Q: What does hybrid DFT (HSE06) give for LaPmBr5 in P21/m (remark: 4f levels left out)?
A: The theoretical E_gap is 0.93 eV.

Task: estimate the r2SCAN+rVV10 result for C8H16CuF6N4O4V in P2/c.
Answer: theoretical E_gap 0.94 eV

Task: estimate the hybrid DFT (HSE06) result for SrPdF6 in R-3m.
Answer: theoretical E_gap 4.23 eV

Task: estimate the hybrid DFT (HSE06) result for Zn4TlP3 in R-3m.
Answer: theoretical E_gap 0.00 eV

Task: estimate the hybrid DFT (HSE06) result for Ba4YIr3O12 in C2/m.
Answer: theoretical E_gap 1.23 eV

Task: estimate the hybrid DFT (HSE06) result for AuInAs2 in C2/m.
Answer: theoretical E_gap 0.00 eV

Q: What does DFT (r2SCAN) give for Y4RuGa in C2/c?
A: The theoretical E_gap is 0.00 eV.

Q: What does hybrid DFT (HSE06) give for Ca4NpN4 in C2/m?
A: The theoretical E_gap is 1.07 eV.

Q: What does hybrid DFT (HSE06) give for AgInSn in Cm?
A: The theoretical E_gap is 0.00 eV.

Task: estimate the hybrid DFT (HSE06) result for HfTiN in Cmmm.
Answer: theoretical E_gap 0.00 eV

Task: estimate the hybrid DFT (HSE06) result for KRaVS4 in P21/m.
Answer: theoretical E_gap 2.53 eV

Task: estimate the hybrid DFT (HSE06) result for Fe2Ti3Nb(PO4)6 in P1.
Answer: theoretical E_gap 1.48 eV